Simulation summary

Calculations on the point defect P_i in cubic Zn4SeS3 in #215 (ordered alloy) with r2SCAN (remark: this charge state isn't settled) yield a Q_Bader(P), q = +1 of 0.13 e.